compound  system  method  remark  result
initially clean Cu(100) with 7.9 Cl atoms added per nm²  recoil ejection of Cu from the surface, kick along the outward normal to the Cu atom, which has 8 Cu-Cu and 2 Cu-Cl bonds to the surface and lies 1.66 Å below the highest atom, 1.01 nm² cell at 0 K, one trajectory after a recoil of 6.237 eV, the departing fragment being the kicked atoms with any ligands that hung on them, less any that have broken away  r2SCAN molecular dynamics  -  retarding force on the leaving fragment at 13.53 fs 2.20 eV/Å; retarding force on the leaving fragment at 24.96 fs 2.28 eV/Å; retarding force on the leaving fragment at 40.33 fs 0.53 eV/Å; retarding force on the leaving fragment at 53.88 fs 0.74 eV/Å; retarding force on the leaving fragment at 70.95 fs 1.12 eV/Å; retarding force on the leaving fragment at 89.69 fs 1.39 eV/Å
Cl-doped ML MoS2, 2.9 nm⁻² of Cl on S sites  recoil ejection of Mo from the surface, kick along the outward normal to the Mo atom, which has 4 Mo-S and 2 Mo-Cl bonds to the surface and lies 1.90 Å below the highest atom, 1.40 nm² cell at 0 K, one trajectory after a recoil of 12.14 eV, the departing fragment being the kicked atoms with any ligands that hung on them, less any that have broken away  r2SCAN molecular dynamics  -  retarding force on the leaving fragment at 140.9 fs 1.17 eV/Å; retarding force on the leaving fragment at 174.57 fs 0.66 eV/Å; retarding force on the leaving fragment at 211.35 fs 2.45 eV/Å; retarding force on the leaving fragment at 307.38 fs 2.44 eV/Å; retarding force on the leaving fragment at 369.62 fs 0.02 eV/Å; retarding force on the leaving fragment at 407.02 fs -1.77 eV/Å
initially bare α-Al2O3(0001), then modified (O replaced by 2 Cl: 5.1 per nm²)  recoil ejection of AlCl from the surface, kick along the outward normal to the group fragment of 1 Al and 1 Cl as a whole with ligands that it shared with its neighbours, which has 2 Al-O, 2 Al-Cl and 1 Cl-Al bonds to the surface and whose Al lies 4.32 Å below the highest atom, 1.37 nm² cell at 0 K, one trajectory after a recoil of 9.972 eV, the departing fragment being the kicked atoms with any ligands that hung on them, less any that have broken away  r2SCAN molecular dynamics  may be off, as the trajectory didn't conserve energy well  retarding force on the leaving fragment at 172.34 fs 0.51 eV/Å; retarding force on the leaving fragment at 583.57 fs 0.60 eV/Å; retarding force on the leaving fragment at 643.56 fs 5.73 eV/Å; retarding force on the leaving fragment at 709.56 fs 0.71 eV/Å
chlorinated monoclinic HfO2(-111), with 2.3 terminal Cl and 6.9 bridging Cl per nm²  recoil ejection of HfCl from the surface, kick along the outward normal to the group HfCl as a whole, which has 5 Hf-O and 1 Hf-Cl bonds to the surface and whose Hf lies 2.30 Å below the highest atom, 1.31 nm² cell at 0 K, one trajectory after a recoil of 22.82 eV, the departing fragment being the kicked atoms with any ligands that hung on them, less any that have broken away  r2SCAN molecular dynamics  -  retarding force on the leaving fragment at 109.73 fs 3.37 eV/Å; retarding force on the leaving fragment at 139.9 fs 0.43 eV/Å; retarding force on the leaving fragment at 172.9 fs 1.80 eV/Å; retarding force on the leaving fragment at 211.9 fs 2.02 eV/Å; retarding force on the leaving fragment at 259.9 fs 0.77 eV/Å; retarding force on the leaving fragment at 307.9 fs 0.59 eV/Å
(2×1)-reconstructed silicon (100) surface with one hydrogen atom bonded to each dimer atom  recoil ejection of SiH from the surface, kick 50° from the outward normal at a random open azimuth to the group SiH as a whole, which has 3 Si-Si bonds to the surface and whose Si lies 1.39 Å below the highest atom, 1.18 nm² cell at 0 K, one trajectory after a recoil of 10.14 eV, the departing fragment being the kicked atoms with any ligands that hung on them, less any that have broken away  r2SCAN molecular dynamics  -  retarding force on the leaving fragment at 10.08 fs 1.85 eV/Å; retarding force on the leaving fragment at 21.02 fs 2.76 eV/Å; retarding force on the leaving fragment at 36.19 fs 1.92 eV/Å; retarding force on the leaving fragment at 56.91 fs 0.34 eV/Å; retarding force on the leaving fragment at 80.11 fs 0.62 eV/Å; retarding force on the leaving fragment at 105.1 fs 0.89 eV/Å
initially clean Mo(100) with 1.3 N atoms added per nm²  recoil ejection of MoN from the surface, MoN kicked as a unit along the outward surface normal, shared ligands included, 9 Mo-Mo and 4 N-Mo surface bonds, Mo 0.60 Å below the topmost atom, 0.79 nm² supercell, T = 0 K, one 8.047 eV recoil trajectory, fragment taken as the kicked atoms with whatever ligands clung to them, less any lost  r2SCAN molecular dynamics  -  retarding force on the leaving fragment at 190.84 fs 0.47 eV/Å; retarding force on the leaving fragment at 202.06 fs 0.24 eV/Å